Simulation summary

* (100) Fe2CrAl surface (space group Fm-3m): r2SCAN specific surface energy 2.46 J m-2
* (11-1) Ba4Sr2Y3Sb3O18 surface (space group P1): r2SCAN specific surface energy 1.15 J m-2
* (010) Cu2CdGeSe3S surface (space group Cm): the study of adsorption in HSE06+D4 (starting from r2SCAN+rVV10's structures) (remark: at this coverage) HSE06+D4 adsorption energy of hydrogen 0.70 eV
* (302) SrPt2As2 surface (space group P2_1/c): r2SCAN+rVV10 vacuum work function 3.89 eV
* lutetium pyrogermanate (space group C2/m), point defect B_i: r2SCAN (remark: with the framework broken) single-atom boron binding energy in the host -1.68 eV
* Ag2In2Se3S (space group C2), point defect Zn_i: a hydrogen-like model (on r2SCAN+rVV10's band mass) (remark: a hydrogen-like estimate) donor level below the CBM 0.01 eV, energy separation between the deepest defect level and the nearest band edge 0.05 eV
* (010) La2SnAs surface (space group Cmcm): r2SCAN (remark: on the La side of (010), next to La and Sn) dissociative adsorption barrier of gas-phase H2 (r2SCAN) 0.357 eV, r2SCAN H2* dissociation barrier 0.49 eV, r2SCAN transition-state energy for H2 dissociation 0.36 eV, final-state energy for H2 dissociation onto adjacent sites (r2SCAN) 0.25 eV
* Sb10Se3 (space group R-3m): HSE06+D3 magnetic moment per atom 0.00 μB per atom